Computed values

At the r2SCAN meta-GGA level, the Sc6Te2Se (010) surface (C2/m) (5.7 Å thin film) shows a mean nearest-neighbour distance of 2.770 Å, a vertical distance between the film's topmost and bottommost nuclei of 4.243 Å and a min. internuclear distance of 2.564 Å.
According to r2SCAN meta-GGA, the HfAu5 (100) surface (C2/m) (4.4 Å thin film) has a mean nearest-neighbour distance of 2.862 Å, a vertical distance between the film's topmost and bottommost nuclei of 2.891 Å and a min. internuclear distance of 2.844 Å.
According to r2SCAN meta-GGA, the Sc4NiCu3 (110) surface (P4/mmm) (6.7 Å thin film) has a mean nearest-neighbour distance of 2.679 Å, a vertical distance between the film's topmost and bottommost nuclei of 4.592 Å and a min. internuclear distance of 2.511 Å.
According to DFT (PBEsol), a (0001) surface slab of InSn3 (approximately 11 Å thick, with Al on the outermost In sites) has a mean nearest-neighbour distance of 3.157 Å, a distance between the outermost atomic planes of 8.228 Å and a distance from a substituent to the closest unsubstituted atom of the slab of 3.064 Å.
At the DFT (PBEsol) level, the Pr2Pt2In (100) surface (P4/mbm) (7.7 Å thin film) shows a mean nearest-neighbour distance of 2.862 Å, a vertical distance between the film's topmost and bottommost nuclei of 6.350 Å and a min. internuclear distance of 2.855 Å.
At the r2SCAN+D3(BJ) level, a nanosheet of TaPtTe5 (Cmcm) (2L) shows a mean nearest-neighbour distance of 2.722 Å, a distance between the outermost atomic planes of 11.28 Å and an average spacing between adjacent layers of 6.768 Å.
According to r2SCAN meta-GGA, the TiTaW (11-20) surface (P3m1) (9.0 Å thin film) has a mean nearest-neighbour distance of 2.651 Å, a vertical distance between the film's topmost and bottommost nuclei of 6.676 Å and a min. internuclear distance of 2.626 Å.
According to r2SCAN meta-GGA, the (100) surface of Ra2TeF2 (I4/mmm) (4.4 Å film) has a mean nearest-neighbour distance of 2.790 Å, a vertical distance between the film's topmost and bottommost nuclei of 3.966 Å and a min. internuclear distance of 2.627 Å.
According to r2SCAN meta-GGA, the (010) surface of AuTe2Cl (Cm) (8.0 Å film) has a mean nearest-neighbour distance of 2.586 Å, a vertical distance between the film's topmost and bottommost nuclei of 7.962 Å and a min. internuclear distance of 2.356 Å.
According to r2SCAN meta-GGA, the (110) surface of HfTiTaPd (P4mm) (9.1 Å film) has a mean nearest-neighbour distance of 2.699 Å, a vertical distance between the film's topmost and bottommost nuclei of 7.043 Å and a min. internuclear distance of 2.639 Å.
At the r2SCAN meta-GGA level, the V4SnC2Se (11-20) surface (P-6m2) (7.7 Å thin film) shows a mean nearest-neighbour distance of 2.155 Å, a vertical distance between the film's topmost and bottommost nuclei of 7.613 Å and a min. internuclear distance of 1.929 Å.
According to DFT (PBEsol), a (10-11) surface slab of Au3SnBi3 (slab thickness of about 14 Å, indexed in the ordered cell, Bi atoms nearest the surface replaced with Sb) has a mean nearest-neighbour distance of 2.776 Å, a distance between the outermost atomic planes of 11.18 Å and a distance from a substituent to the closest unsubstituted atom of the slab of 2.680 Å.
At the r2SCAN meta-GGA level, the La4YGa5 (101) surface (P4/mmm) (7.2 Å thin film) shows a mean nearest-neighbour distance of 2.955 Å, a vertical distance between the film's topmost and bottommost nuclei of 5.862 Å and a min. internuclear distance of 2.681 Å.
According to r2SCAN meta-GGA, the MgYAlGe2 (11-20) surface (P3m1) (6.4 Å thin film) has a mean nearest-neighbour distance of 2.633 Å, a vertical distance between the film's topmost and bottommost nuclei of 4.857 Å and a min. internuclear distance of 2.517 Å.
According to r2SCAN meta-GGA, the Sc2Au6In (100) surface (C2/m) (8.7 Å thin film) has a mean nearest-neighbour distance of 2.751 Å, a vertical distance between the film's topmost and bottommost nuclei of 7.581 Å and a min. internuclear distance of 2.671 Å.
At the DFT (PBEsol) level, a (110) surface slab of MgCo3Al2 (approximately 8 Å thick, with In on the outermost Al sites) shows a mean nearest-neighbour distance of 2.448 Å, a distance between the outermost atomic planes of 7.313 Å and a distance from a substituent to the closest unsubstituted atom of the slab of 2.539 Å.
At the r2SCAN meta-GGA level, the (001) surface of Pd2Ag5 (C2/c) (7.3 Å film) shows a mean nearest-neighbour distance of 2.760 Å, a vertical distance between the film's topmost and bottommost nuclei of 6.657 Å and a min. internuclear distance of 2.727 Å.
At the DFT (PBEsol) level, a (11-20) surface slab of Ba2AgSi (slab thickness of about 9 Å, indexed in the ordered cell, Ag atoms nearest the surface replaced with Au) shows a mean nearest-neighbour distance of 2.862 Å, a distance between the outermost atomic planes of 6.900 Å and a distance from a substituent to the closest unsubstituted atom of the slab of 2.463 Å.
According to DFT (PBEsol), the L12 Ni3In (311) surface (4.4 Å thin film) has a mean nearest-neighbour distance of 2.403 Å, a vertical distance between the film's topmost and bottommost nuclei of 3.792 Å and a min. internuclear distance of 2.305 Å.
According to HSE06 hybrid DFT, the (11-20) surface of KScSe2 (R3m) (9.8 Å film) has a mean nearest-neighbour distance of 2.764 Å, a vertical distance between the film's topmost and bottommost nuclei of 9.019 Å and a min. internuclear distance of 2.542 Å.
According to r2SCAN meta-GGA, the (11-20) surface of Hf2CSe (P63/mmc) (6.8 Å film) has a mean nearest-neighbour distance of 2.338 Å, a vertical distance between the film's topmost and bottommost nuclei of 5.915 Å and a min. internuclear distance of 2.198 Å.
According to HSE06+D3, a nanosheet of Li2PdI6 (P-31m) (2L) has a mean nearest-neighbour distance of 2.729 Å, a distance between the outermost atomic planes of 10.19 Å and an average spacing between adjacent layers of 7.038 Å.
At the r2SCAN meta-GGA level, the (111) surface of Ni2Si (Fm-3m) (9.1 Å film) shows a mean nearest-neighbour distance of 2.250 Å, a vertical distance between the film's topmost and bottommost nuclei of 7.172 Å and a min. internuclear distance of 2.210 Å.
According to DFT (PBEsol), the rock-salt ErS (001) surface (10.9 Å thin film) (remark: not the ground state) has a mean nearest-neighbour distance of 2.680 Å, a vertical distance between the film's topmost and bottommost nuclei of 8.398 Å and a min. internuclear distance of 2.632 Å.
At the r2SCAN meta-GGA level, the InGaBSb3 (100) surface (Imm2) (6.2 Å thin film) shows a mean nearest-neighbour distance of 2.521 Å, a vertical distance between the film's topmost and bottommost nuclei of 4.947 Å and a min. internuclear distance of 2.247 Å.
At the r2SCAN meta-GGA level, the Ta2Nb5Co6 (10-11) surface (R-3m) (8.4 Å thin film) shows a mean nearest-neighbour distance of 2.488 Å, a vertical distance between the film's topmost and bottommost nuclei of 7.568 Å and a min. internuclear distance of 2.352 Å.
At the r2SCAN meta-GGA level, the (001) surface of Nb2Te (C2/m) (9.5 Å film) shows a mean nearest-neighbour distance of 2.771 Å, a vertical distance between the film's topmost and bottommost nuclei of 7.139 Å and a min. internuclear distance of 2.687 Å.
According to HSE06 hybrid DFT, the Rb3Mn2Br7 (001) surface (I4/mmm) (13.6 Å thin film) (remark: not the ground state) has a mean nearest-neighbour distance of 2.907 Å, a vertical distance between the film's topmost and bottommost nuclei of 10.75 Å and a min. internuclear distance of 2.610 Å.
At the r2SCAN meta-GGA level, the (110) surface of LaY4Au5 (P4/mmm) (10.0 Å film) shows a mean nearest-neighbour distance of 2.970 Å, a vertical distance between the film's topmost and bottommost nuclei of 7.960 Å and a min. internuclear distance of 2.910 Å.
At the r2SCAN meta-GGA level, the CaIr2O6 (10-11) surface (P-31m) (6.6 Å thin film) (remark: doubtful) shows a mean nearest-neighbour distance of 1.933 Å, a vertical distance between the film's topmost and bottommost nuclei of 5.466 Å and a min. internuclear distance of 1.790 Å.
At the r2SCAN meta-GGA level, the HfNbCSn (11-20) surface (P-3m1) (4.9 Å thin film) shows a mean nearest-neighbour distance of 2.330 Å, a vertical distance between the film's topmost and bottommost nuclei of 3.318 Å and a min. internuclear distance of 2.068 Å.
At the r2SCAN meta-GGA level, the Hf2B3 (100) surface (Cmcm) (5.2 Å thin film) shows a mean nearest-neighbour distance of 2.070 Å, a vertical distance between the film's topmost and bottommost nuclei of 3.489 Å and a min. internuclear distance of 1.804 Å.